Computed values

Crystal, Space group, Case, Functional, Remark, Result
ordered CdSe0.2Te0.8, "R3m, #160", -, PBEsol, -, lattice constant a 4.543 angstrom; lattice parameter c 55.55 angstrom
ZnSe (zinc selenide), -, "slab cut parallel to the (110) plane, about 8 Å thick, with Te for the outermost Se", RPBE, -, EA 2.97 eV
RbNaLi2O2, Pmn21, "(100) surface, 5.2 Å film", PBE, doubtful: it includes the strain energy of another functional's geometry, surface energy σ 0.37 J/m²
Cu2NiSn, P21/m, "(010) surface, 6.4 Å film", AM05, -, surface energy σ 1.48 J/m²
ordered W0.75Mo0.25Si2, "Cmmm, #65", "Ta atom occupying a W lattice site (site 1 of 2), 1 in 9", rSCAN, doubtful: it includes the strain energy of another functional's geometry, substitution energy -0.02 eV
Au3In, Pmmn, "(100) surface, 7.1 Å film", LDA (VWN), -, calculated bandgap energy 0.00 eV
high-temperature tetragonal niobium oxyphosphate, -, -, r2SCAN, -, calculated bandgap energy 3.74 eV
Mg2LaTaO6, R-3, "Y substituting for La, 1 in 4", PBE0@PBE, -, calculated width of the largest electronic gap close to EF 6.843 eV; calculated E_LUMO − E_HOMO 6.843 eV
alpha-lead(II) oxide, "P4/nmm, #129", "two-dimensional structure, 3 layers", LDA, -, EA 2.77 eV
CoFe(010), "Imma, #74", 4.0 Å film, PBE, -, magnetic moment per atom 2.31 μB/atom
kochkarite (Bi4PbTe7), "P-3m1, #164", "neutral Pb-on-Te antisite defect (site 4 of 4), 36-atom cell", LDA, doubtful, total spin moment per cell 1.959 μB
ordered In0.5Al0.5As0.5Sb0.5, "Pmm2, #25", "neutral In monovacancy, 32-atom cell", LAK, -, calculated width of the largest electronic gap close to EF 0.380 eV; calculated E_LUMO − E_HOMO 0.000 eV
HfSeTe, P3m1, "sheet, 1 layer", vdW-DF-C09, -, electronic DOS in a window of about ±0.2 eV centered on the Fermi energy 0.205 states/eV per atom
In3N4Y, "Pm-3m, #221", "Si atom occupying a N lattice site (next to 4 In and 2 Y), 1 in 16", r2SCAN, -, electronic DOS in a window of about ±0.4 eV centered on the Fermi energy 0.121 states/eV per atom
RuO2 (ruthenium dioxide), -, "slab cut parallel to the (100) plane, about 9 Å thick", PBEsol, -, calculated bandgap energy 0.00 eV
Al2GaLi3O6(100), "C2/m, #12", 13.0 Å film, LDA, -, EA 2.90 eV